Computed values

Calculations on a C atom (in a molecule with no bond to the surface; bonded to 3 H and O; one of 3 alike) of intact adsorbed SiPh(OMe)3 on α-cristobalite SiO2(101) with OSiMe3 and OH coverages of 2.4 and 2.4 nm⁻² (surface coverage 0.61 nm⁻²) with PBEsol ΔSCF on r2SCAN+rVV10 geometries (remark: not checked against measurements; one of several forms of this termination) yield a C 1s XPS binding-energy shift relative to C bonded to 3 H and O in gas-phase PTMS (phenyltrimethoxysilane) of -0.81 eV.
With DFT-HSE06, we obtain for the O_As–Be_Ga complex in gallium arsenide (charge -1, spin 1/2, about Cs symmetry, nucleus: Ga with 4 As at 2.44 to 2.46 Å, 4.06 Å from the atom with the most spin) (remark: this charge is never the stable one) a N↑ − N↓ in the atom's Voronoi cell of 0.028 electrons, an atomic s spin population ρs (PAW sphere) of 0.008 electrons, a site-projected net spin of p character (PAW sphere) of 0.013 electrons and a d-projected spin magnetization within the atom's PAW sphere of 0.004 electrons.
With BEEF-vdW + harmonic transition-state theory on rescaled rev-vdW-DF2 geometries and vibrations, we obtain for O diffusion into the Sc-terminated ScSi(010) surface (axes c < a < b, weakest-bound atom of a 5.2 O atoms/nm² adlayer (3 per cell), others kept on the surface, from its most stable surface site to its most stable site within 2.15 Å below the surface) (remark: not checked against measurements) a base-10 logarithm of the rate constant in s⁻¹ at 200 °C of 1.2, a base-10 logarithm of the rate constant in s⁻¹ at 300 °C of 3.3 and a base-10 logarithm of the rate constant in s⁻¹ at 400 °C of 4.7.
Calculations on a bilayer of GaSe-type Ga2SeTe (Te-Ga-Ga-Se from the bottom) on ZrSe2 in AbC AccA stacking (stacking written from the bottom layer up, anion sites capitalized, lattice mismatch fully accommodated by strain) with rev-vdW-DF2 (remark: not checked against measurements; rough, as the gap is nearly or fully closed; sensitive to the choice of valence shells) yield a perpendicular distance between facing atomic planes of neighbouring layers of 3.189 Å.
With HSE06 + one-dimensional multiphonon theory, we obtain for Cd on Ga's site next to Cd on Ga's site in wurtzite GaN (P63mc) (net spin 1 μB at charge -1 and 0 μB at charge -2) (remark: the pair isn't bound at some charges; from an extrapolated curve; other routes probably dominate; such values missed their lab check badly, and real capture can be far faster) a hole trapping cross-section at 300 K, direct multiphonon mechanism, trap charge -2 before capture of 1.5e-18 cm², a hole trapping cross-section at 150 K, direct multiphonon mechanism, trap charge -2 before capture of 1.3e-18 cm², a hole trapping cross-section at 450 K, direct multiphonon mechanism, trap charge -2 before capture of 2.9e-18 cm², a hole capture coefficient Cp at 300 K by direct multiphonon capture, initial charge state -2 of 1.5e-11 cm³/s and an apparent activation energy Eσ for hole capture at charge -2, from the cross-section near 300 K of 0.03 eV.
Calculations on platinum dialuminide (Fm-3m) (CaF2 prototype, tensile axis ∥ [111], constant hydrostatic P = 4 GPa, other σij relaxed, σ = ε = 0 under pressure alone) with DFT-r2SCAN (remark: past the first instability in r2SCAN) yield a deformation enthalpy at 30% elongation of 366.4 meV/atom, a deformation enthalpy at 32.5% elongation of 413.1 meV/atom, a deformation enthalpy at 33.8% elongation of 437.7 meV/atom, a deformation enthalpy at 35% elongation of 460.0 meV/atom, a deformation enthalpy at 36.2% elongation of 483.0 meV/atom and a deformation enthalpy at 37.5% elongation of 504.7 meV/atom.
With DFT-r2SCAN, we obtain for an H atom (neighbours In at 1.82 Å (which has 4 O), In at 1.82 Å (2 O); nearest O at 2.45 and 2.66 Å) at an O vacancy holding one H (charge -1; as H on metal; the missing O was bonded to 3 In; nearest metals In at 1.4 Å, In at 2.2 Å, In at 2.6 Å, In at 3.6 Å and Ga at 3.8 Å) in amorphous In-Ga-Zn oxide (In:Ga:Zn = 4:1:1) (remark: such values missed their lab check, which had only other elements; a learned potential made the glass; metals trap two of the electrons, and in HSE06 such forms are almost never as stable as charge +1; includes a lasting rearrangement of the glass) a ²H quadrupolar coupling constant (C_Q) of 0.081 MHz and a quadrupole asymmetry parameter η of 0.17.
Calculations on an In atom (bonded to 6 O; 3.71 Å from the defect) at interstitial H (charge -1; as a hydroxyl; nearest metals In at 2.2 Å, In at 2.5 Å, Zn at 2.5 Å, In at 2.9 Å and Zn at 3.2 Å) in amorphous InZnO_x (In/Zn = 2/1) with DFT-r2SCAN (remark: not checked against measurements; a learned potential made the glass; it may ionize in a larger cell; metals trap two of the electrons, and in HSE06 such forms are almost never as stable as charge +1; without the cell's charged background, about 0.2 eV higher per unit of positive charge; with the core hole its sign may differ) yield an initial-state ΔBE(In 1s) vs. the In mean in the defect-free film of 0.02 eV and a ΔEB(In 1s, initial state) with respect to the same site in the defect-free cell of -0.18 eV.